Computed values

Within r²SCAN, NaAlSn2P4 (space group I-4) is found to have a formation energy of -0.24 eV per atom.

Ga3Pd7 (space group C2/m) was studied in r²SCAN, where its ρ_calc equals 10.82 g/cc, its energy relative to competing phases equals 44 meV/atom, its cohesive energy (E_coh) equals 4.27 eV per atom and its electronic density of states at the Fermi level N(E_F) equals 0.31 per eV per atom.

Within r2SCAN+rVV10, GaAlF6 (space group C2/m) is found to have a total magnetic moment per atom of 0.00 μB per atom.

Within r2SCAN+rVV10, RbNa2BP2 (space group I4/mmm) is found to have a V/N of 26.0 A^3/atom.

NbBiBa2O6 (space group R-3) was studied in a calculation of effective masses (r2SCAN on HSE06's structure, without spin-orbit coupling), where its averaged hole mass from the r2SCAN meta-GGA equals 0.43 m0, its electron density-of-states effective mass equals 1.36 m0, its electron effective mass in the lightest direction equals 0.60 m0, its electron effective mass in the heaviest direction equals 0.63 m0, its CB to CB+1 separation ΔE at the CBM k-point equals 0.37 eV and its m*_DOS,h equals 0.71 m0.

montroydite (mercury oxide) (space group Pnma) was studied in DD-r2SCANH with spin-orbit coupling, where its DD-r2SCANH minimum direct gap minus fundamental gap equals 0.46 eV.

Within r²SCAN, K4OBr2 (space group C2/m) is found to have a total magnetic moment per atom of 0.00 μB per atom.

BiTl3Br6 (space group P4_2/m) was studied in r2SCAN+rVV10, where its V/N equals 33.0 A^3/atom.